Simulation summary

transition-state theory on ωB97M(2)//PBE0-D3(BJ) predicts that the gas-phase reaction GaCl2(NHEt) → GaHCl2 + HN=CHMe (remark: not checked against measurements) has a log10 k_uni (s⁻¹) in the high-pressure limit at 200 °C of -5.8, a log10 k_uni (s⁻¹) in the high-pressure limit at 300 °C of -2.5 and a log10 k_uni (s⁻¹) in the high-pressure limit at 400 °C of -0.2.
PBEsol on HSE06 geometries gives the Ti_Ga–V_Ga complex in β-gallium(III) oxide (space group No. 12) (charge 0, spin 1, on the Ga site with 4 O at a mean 1.84 Å and the Ga site with 4 O at a mean 1.84 Å, about C2h symmetry, nucleus: Ga with 4 O at 1.83 to 1.86 Å, 4.28 Å from the atom with the most spin, mean of 2 alike) (remark: the isotropic part lacks core polarization) an A_iso(⁶⁹Ga) of -3.66 MHz and an axial hyperfine coupling constant b of ⁶⁹Ga (with A∥ = a + 2b) of 0.17 MHz.
DFT (r2SCAN) predicts that Ta on Al's site in wurtzite AlN (space group P63mc) (in its lowest form at each charge) (remark: not checked against measurements) has a relaxation volume in charge state 0 of 7.1 Å^3, a dE_f/dε for biaxial strain in the (001) plane, tension positive, q = 0 of -232 meV/% and a strain derivative of the defect formation energy under uniaxial tension along [100], charge state 0 of -83 meV/%.
hybrid DFT (HSE06) gives Pca2_1 HfO₂:Y with 6.25% Y on the cation sublattice and 1.56% compensating plus 1.56% uncompensated V_O on the O sublattice (zero stress, single Hf₃₀Y₂O₆₂ SQS, single domain, axis 1 ∥ long axis, axis 3 ∥ P (fluorite reference)) (remark: not checked against measurements) a piezoelectric modulus e33 of -1.24 C/m2, a piezoelectric modulus e31 of -1.46 C/m2, a piezoelectric modulus e32 of -1.23 C/m2, a piezoelectric modulus e15 of -0.23 C/m2 and a piezoelectric modulus e24 of 0.55 C/m2.
ωB97M-V//ωB97X-D3(BJ) gives the gas-phase release of a singly charged fluorine cation from IrH₂F⁺ to form IrH₂ (remark: not checked against measurements) an energy of dissociation at 0 K of 12.01 eV.
RPBE + Boltzmann transport with electron-phonon scattering gives Au2ScAl (space group Fm-3m) (remark: the same calculation in r2SCAN missed its lab check on Hall coefficients for a constant mean free path; the phonons aren't converged) an ordinary low-field Hall coefficient RH at 295 K (negative for electrons) of 0.603 ×10⁻¹⁰ m³/C and a phonon-limited μH(295 K) of 1.8 cm2/V·s.
r²SCAN with semicore states gives an O atom (bonded to 2 In and 1 Ga at 1.87 to 2.22 Å) in amorphous InGaZnO4 (defect-free, quenched sample 8) (remark: such values missed their lab check; a learned potential made the glass) a C_Q(¹⁷O) of 4.83 MHz.
rev-vdW-DF2//r²SCAN+rVV10 gives the reaction Si2H6(g) → SiH3* + SiH3* (dissociative adsorption; SiH3 goes to the Ge atom and SiH3 to the Si atom) at neighbouring atoms of two dimers in one row (bare Si and bare Ge) on 2×1-reconstructed Si(001), otherwise H-terminated (2.36 nm² supercell) (remark: r2SCAN+rVV10 missed its lab check on barriers) a forward reaction barrier from the adsorbed state of 0.38 eV, a transition state energy with respect to the isolated reactants of -0.29 eV, a reverse activation energy of 2.22 eV and an Ea,overall (largest energy increase from any state to a later one) of 0.38 eV.